Simulation summary

GGA-PBEsol predicts that the niobium vanadium nitride Nb5VN3 (#8) has a polycrystalline longitudinal sound velocity of 7.512 km s⁻¹, a v_t (polycrystal) of 4.100 km s⁻¹ and a θ_D from the mean sound velocity of 583.1 K.

DFT-LDA gives BeCdSeTe (Pmm2) (remark: without LO-TO splitting) a highest phonon wavenumber at q = 0 (without LO–TO splitting) of 470 cm-1.

HSE06+BSE predicts that Na2CaGeCl6 (#146) (at 1 GPa) has an E_b (lowest direct exciton) of 0.839 eV, an energy of the first bright exciton of 4.261 eV and an index of refraction n at a wavelength of 589 nm accounting for electron-hole attraction of 2.022.

GGA-PBEsol predicts that the Hf-Al compound HfAl5 (#65) (ε = +2% along [001], all other strain components zero) has an average DOS within approximately ±0.2 eV of the Fermi level of 0.542 states/eV per atom, a strain energy per atom of 2.842 meV per atom and a stress along the uniaxial loading direction (positive for tension) of 2.687 GPa.

DFT-LDA predicts that tetragonal SiS2 (I-42d) has an elastic stiffness constant C33 of 54.52 GPa, an elastic stiffness constant C44 of 37.79 GPa, a ν_H of 0.233, a polycrystalline longitudinal sound velocity of 4.841 km s⁻¹, a v_t (polycrystal) of 2.857 km s⁻¹ and a θ_D from the mean sound velocity of 342.9 K.

r2SCAN meta-GGA gives the sodium calcium tantalum oxide NaCa2TaO5 (#71) a directional harmonic mean hole mass ⟨1/m_h*⟩⁻¹ of 1.988 m_0.

PBEsol+DMFT predicts that Fe2Co (Cmmm) has a maximum long-time d-shell magnetic moment in the paramagnetic phase of 2.150 μ_B and a max. instantaneous d moment of 2.524 μ_B.

evGW0@r2SCAN predicts that cristobalite-type BAsO4 (I-4) (-2.4% biaxial strain in the (110) plane) has a calculated smallest direct gap of 8.742 eV.